Cd (I4/mmm), (001)-oriented surface, slab thickness = 10.1 Å | DFT-LDA | work function Φ 4.3 eV [expt.: Cd (P63/mmc): work function 4.1 eV (value at 0 K)]
In₂O₂ClBr (Pmm2), ultrathin sheet, 2 monolayers | DFT-LDA (remark: doubtful) | electron affinity 5.3 eV
vulcanite (CuTe), ultrathin sheet, 2 monolayers | PBE+D3(BJ) | density of states within about 0.2 eV of the Fermi energy 0.356 states/eV per atom
Mn (Fm3̄m), (111)-oriented surface, slab thickness = 14.2 Å | revPBE (remark: doubtful: it includes the strain energy of another functional's geometry) | surface energy per unit area 2.4 J/m2
Mg2Zn3O5 (Cm), Al substituting for Zn (site 3 of 3), 1 in 9 | r²SCAN | a-axis lattice constant 5.592 Å | b lattice parameter 3.228 Å | c-axis lattice parameter 13.24 Å | average distance from the dopant site to its 4 nearest neighbors 1.794 Å | change in average atomic volume -0.020 %
Li₃AuH₄O₄ (Cm), ultrathin sheet, 2 monolayers | DFT-LDA (remark: doubtful) | valence band maximum below the vacuum level 4.2 eV
ordered ZnTe₀.₂₅Se₀.₇₅ (P4̄3m), neutral antisite Se on the Te sublattice, 32 atoms/cell | HSE06@PBE | calculated largest gap near EF 1.984 eV | calculated ε(lowest unoccupied) − ε(highest occupied) 1.984 eV
HfSnSe₄ (I4₁/a), (001)-oriented surface, slab thickness = 6.9 Å | PET-OMat-S (machine-learned potential) | surface energy per unit area 0.3 J/m2
MnSiSb2 (P3m1) | GGA-PBEsol | lowest zone-center optical phonon frequency (negative if imaginary) 32.47 cm-1
2H-CuInO₂ (P6₃/mmc), (112̄0)-oriented surface, slab thickness = 5.0 Å | GGA-PBE | electron affinity 4.4 eV
TiSiN₂O (P2₁), Sc on the Ti site, 25% Sc substitution | PBE+U | calculated largest gap near EF 2.562 eV | calculated ε(lowest unoccupied) − ε(highest occupied) 0.000 eV
ordered MgCl₀.₅Br₁.₅ (P2/m), ultrathin sheet, 2 monolayers | PBE+D3 | valence band maximum below the vacuum level 7.3 eV
Si4CGe3 (R3m), Al substituting for Si (site 1 of 4), 25% Al | MS2 | density of states within about 0.4 eV of the Fermi energy 0.171 states/eV per atom
TaNbSSe3 (P3m1), Lu substituting for Ta, 1 in 4 | PBE+D3(BJ) | a-axis lattice constant 3.445 Å | c-axis lattice parameter 12.07 Å | average distance from the dopant site to its 6 nearest neighbors 2.703 Å | change in average atomic volume 2.760 %
TiGeSi (Fdd2), (010)-oriented surface, slab thickness = 8.6 Å | WC (remark: doubtful: it includes the strain energy of another functional's geometry) | surface energy per unit area 1.9 J/m2
MoB (C2/c), Mn on the Mo site, substitution level 1/14 | r²SCAN | substitution energy E_sub 0.3 eV